DFT results

Calculations on a F dopant on an O site in hexagonal lanthanum oxide [P-3m1, trigonal] (charge 0, spin 1/2, on the O site with 6 La at a mean 2.73 Å, about C3v symmetry, nucleus: La with 7 O at 2.35 to 2.73 Å, 3.88 Å from the atom with the most spin, mean of 3 alike) with PBEsol on HSE06 geometries (remark: hardly checked against measurements for such a metal; this charge is never the stable one; the defect's images may have set the spin's place; the orbital term is left out, and may be large; the isotropic part lacks core polarization) yield an isotropic ¹³⁹La hyperfine coupling a of 2.88 MHz and an axial ¹³⁹La hyperfine coupling b (A∥ = a + 2b) of -0.09 MHz.